First-principles data

At the BEEF-vdW level, intermetallic SrCa₃Ag (space group Pm3̄m) shows a vL (polycrystal) of 3.638 km s⁻¹, a polycrystalline shear wave velocity of 2.046 km s⁻¹ and a Debye temperature (elastic) of 194.0 K.
At the DFT-PBEsol level, lanthanum indium silicide (La₂InSi₂) (space group Immm) shows a vL (polycrystal) of 4.598 km s⁻¹, a polycrystalline shear wave velocity of 2.663 km s⁻¹ and a Debye temperature (elastic) of 304.0 K.
According to hybrid DFT (HSE06), SrCaPt₂Ge₂Si₄ (space group Amm2) has a vL (polycrystal) of 4.908 km s⁻¹, a polycrystalline shear wave velocity of 2.626 km s⁻¹ and a Debye temperature (elastic) of 328.9 K.
According to PET-MAD-S 1.6 (machine-learned potential), molybdenum gallium silicide (Mo₆GaSi) (space group Pm3̄) has a vL (polycrystal) of 6.198 km s⁻¹, a polycrystalline shear wave velocity of 3.609 km s⁻¹ and a Debye temperature (elastic) of 484.5 K.
According to DFT-PBEsol, TiW2CN2 (space group Cm) has a vL (polycrystal) of 7.585 km s⁻¹, a polycrystalline shear wave velocity of 4.611 km s⁻¹ and a Debye temperature (elastic) of 706.5 K.
At the PET-MAD-S 1.6 (machine-learned potential) level, Cs₂CaGeCl₆ (space group Fm3̄m) shows a vL (polycrystal) of 3.924 km s⁻¹, a polycrystalline shear wave velocity of 2.226 km s⁻¹ and a Debye temperature (elastic) of 235.0 K.
According to MACE-MPA-0 (machine-learned potential), cesium strontium manganese bromide (Cs₂SrMnBr₆) (space group Fm3̄m) has a vL (polycrystal) of 3.004 km s⁻¹, a polycrystalline shear wave velocity of 1.588 km s⁻¹ and a Debye temperature (elastic) of 157.7 K.
According to DFT-PBEsol, strontium ruthenium cadmium oxide (Sr₂RuCdO₆) (space group C2/m) has a vL (polycrystal) of 5.290 km s⁻¹, a polycrystalline shear wave velocity of 2.254 km s⁻¹ and a Debye temperature (elastic) of 320.6 K.
According to DFT-PBEsol, intermetallic BaSr₅Mg₂Ag₄ (space group I4/mmm) has a vL (polycrystal) of 3.074 km s⁻¹, a polycrystalline shear wave velocity of 1.658 km s⁻¹ and a Debye temperature (elastic) of 175.2 K.
According to MACE-MPA-0+D3(BJ) (machine-learned potential), rubidium sodium phosphide (RbNa₂P) (space group Fm3̄m) has a vL (polycrystal) of 4.355 km s⁻¹, a polycrystalline shear wave velocity of 2.421 km s⁻¹ and a Debye temperature (elastic) of 280.6 K.
At the PET-OMat-S (machine-learned potential) level, Gd3CoSn (space group Pm-3m) shows a vL (polycrystal) of 3.253 km s⁻¹, a polycrystalline shear wave velocity of 1.597 km s⁻¹ and a Debye temperature (elastic) of 177.2 K.
At the DFT-PBEsol level, In₆PSb₄As (space group C2) shows a vL (polycrystal) of 3.736 km s⁻¹, a polycrystalline shear wave velocity of 2.019 km s⁻¹ and a Debye temperature (elastic) of 211.9 K.
At the DFT (LDA) level, In₂Al₂AsSb₃ (space group Pmm2) shows a vL (polycrystal) of 4.235 km s⁻¹, a polycrystalline shear wave velocity of 2.345 km s⁻¹ and a Debye temperature (elastic) of 252.2 K.
According to DFT-PBEsol, sodium barium strontium arsenide (Na₄Ba₃SrAs₄) (space group P4̄3m) has a vL (polycrystal) of 3.481 km s⁻¹, a polycrystalline shear wave velocity of 1.818 km s⁻¹ and a Debye temperature (elastic) of 188.9 K.
At the DFT-PBEsol level, MoGeSi (space group Cmmm) shows a vL (polycrystal) of 7.405 km s⁻¹, a polycrystalline shear wave velocity of 4.673 km s⁻¹ and a Debye temperature (elastic) of 634.5 K.
At the PET-MAD-S 1.6 (machine-learned potential) level, intermetallic YMgLaAg (space group F4̄3m) shows a vL (polycrystal) of 3.539 km s⁻¹, a polycrystalline shear wave velocity of 1.835 km s⁻¹ and a Debye temperature (elastic) of 202.9 K.
At the DFT-PBEsol level, calcium manganese lead germanide (Ca₂Mn₄PbGe₃) (space group Amm2) shows a vL (polycrystal) of 4.585 km s⁻¹, a polycrystalline shear wave velocity of 2.502 km s⁻¹ and a Debye temperature (elastic) of 317.1 K.
At the MACE-MPA-0 (machine-learned potential) level, intermetallic CaLaZnIn (space group F4̄3m) shows a vL (polycrystal) of 3.763 km s⁻¹, a polycrystalline shear wave velocity of 2.161 km s⁻¹ and a Debye temperature (elastic) of 236.0 K.
At the PET-OMat-S (machine-learned potential) level, intermetallic SrCaSn (space group F4̄3m) shows a vL (polycrystal) of 3.835 km s⁻¹, a polycrystalline shear wave velocity of 2.284 km s⁻¹ and a Debye temperature (elastic) of 220.7 K.
According to DFT-PBEsol, ordered Hf₀.₅Zr₁.₅O (space group C2/m) has a vL (polycrystal) of 5.966 km s⁻¹, a polycrystalline shear wave velocity of 3.461 km s⁻¹ and a Debye temperature (elastic) of 460.4 K.
According to DFT (LDA), calcium silver antimonide (Ca₂AgSb) (space group Fm3̄m) has a vL (polycrystal) of 4.108 km s⁻¹, a polycrystalline shear wave velocity of 2.350 km s⁻¹ and a Debye temperature (elastic) of 268.3 K.
Experiment gives SnTe (Fm-3m) a longitudinal speed of sound of 3005 m/s, a transverse speed of sound of 1750 m/s (ultrasonic pulse echo) and a Debye temperature of 150 K (rock salt, 300 K). According to DFT (LDA), cubic tin telluride has a vL (polycrystal) of 3.781 km s⁻¹, a polycrystalline shear wave velocity of 2.232 km s⁻¹ and a Debye temperature (elastic) of 236.0 K.
According to SevenNet-l3i5+D3(BJ) (machine-learned potential), In4AlGaP2As4 (space group Cm) has a vL (polycrystal) of 4.471 km s⁻¹, a polycrystalline shear wave velocity of 2.424 km s⁻¹ and a Debye temperature (elastic) of 273.1 K.
According to DFT-PBEsol, La2Zn2AsP (space group C2/m) has a vL (polycrystal) of 4.783 km s⁻¹, a polycrystalline shear wave velocity of 2.788 km s⁻¹ and a Debye temperature (elastic) of 334.1 K.